DFT results

Compound	Symmetry	Case	Method	Density of states within about 0.4 eV of the Fermi energy [states/eV per atom]
Pb7Pt3	Im-3m	-	GGA-PBEsol	0.490
SnGe11	C222	neutral Ge vacancy (site 1 of 5), 24-atom cell	HSE	0.143
AlZn2AgSc4	R-3m	neutral zinc vacancy, 32-atom host supercell	vdW-DF3-opt2	0.894
Cu2Ag	Cm	-	HISS	0.223